Computed values

| Compound | Method | Remark | Static dielectric constant |
|---|---|---|---|
| amorphous Zn50Si30Ge20 oxide | r²SCAN | a learned potential made the glass | 8.98 |
| amorphous Si oxynitride with 92% N | r²SCAN | a learned potential made the glass | 8.57 |
| amorphous Si59P21B15Zr5 oxide | r²SCAN | a learned potential made the glass | 4.33 |
| a-Ge7S50Sb23Se20 | r²SCAN | a learned potential made the glass | 14.2 |
| a-Ti0.51Te0.49O2 | r²SCAN | a learned potential made the glass | 23.2 |
| a-Si0.6La0.4O1.8 | r²SCAN | a learned potential made the glass | 12.4 |
| a-Si0.56K0.3P0.14O1.62 | r²SCAN | a learned potential made the glass | 5.02 |
| a-Si-Al-La-O (cation ratio Si:Al:La = 54:26:20) | r²SCAN | a learned potential made the glass | 7.75 |
| a-Sn0.52Si0.3W0.18O2.18 | r²SCAN | a learned potential made the glass | 9.38 |
| a-Si0.84Al0.16OxNy (N/(N+O) = 0.59) | r²SCAN | a learned potential made the glass | 7.39 |
| amorphous Si oxynitride with 58% N | r²SCAN | a learned potential made the glass | 6.83 |
| a-Si0.62B0.23Na0.15O1.66 | r²SCAN | a learned potential made the glass | 4.54 |
| a-Si0.69Al0.31OxNy (N/(N+O) = 0.19) | r²SCAN | a learned potential made the glass | 5.60 |
| amorphous Zn67Ga20In7Sn6 oxide | r²SCAN | a learned potential made the glass | 12.7 |
| a-Zn0.5Mg0.22W0.2Ge0.08O1.48 | r²SCAN | a learned potential made the glass | 11.9 |
| amorphous Sb23As7Ge7Te63 | r²SCAN | a learned potential made the glass | 45.2 |
| amorphous Si63Al37 oxynitride with 35% N | r²SCAN | a learned potential made the glass | 6.70 |
| a-Si0.64Ca0.28Al0.08O1.68 | r²SCAN | a learned potential made the glass | 6.84 |
| amorphous Ge40Ga25Se30Te5 | r²SCAN | a learned potential made the glass | 17.9 |
| a-Si0.51K0.28Na0.16Li0.05O1.265 | r²SCAN | a learned potential made the glass | 5.97 |
| a-Al0.53B0.39La0.08OxNy (N/(N+O) = 0.45) | r²SCAN | a learned potential made the glass | 9.42 |
| amorphous Sb27Se50Te23 | r²SCAN | a learned potential made the glass | 27.3 |
| a-Zn0.56Si0.3Sn0.14O1.44 | r²SCAN | a learned potential made the glass | 10.1 |
| amorphous Sb50Se45S5 | r²SCAN | a learned potential made the glass | 30.3 |